Compound & Space group & Functional & Result \\
\hline
Al2As3K3 & P21/m, no. 11 & r2SCAN+rVV10 & incompressibility 23 GPa \\
Cu2P7 & C2/m, no. 12 & DFT (r2SCAN) & D_calc 3.57 g/cm3; formation energy with respect to competing phases -23 meV per atom; cohesive energy 3.65 eV per atom \\